Simulation summary

When the In–vacancy pair (V_Ge–In_Ge) in diamond-cubic germanium (Fd-3m) (at the measured lattice, charge 0, spin 1/2, about C2h symmetry, nucleus: Ge with 4 Ge at 2.45 to 2.46 Å, 6.34 Å from the atom with the most spin, mean of 2 alike) is calculated with r2SCAN on HSE06 geometries (remark: probably depends on the cell's size; sensitive to the k-mesh; the isotropic part lacks core polarization), the a_iso(⁷³Ge) is -6.72 MHz and the anisotropic ⁷³Ge hyperfine coupling constant b (A∥ = a + 2b) is -0.17 MHz.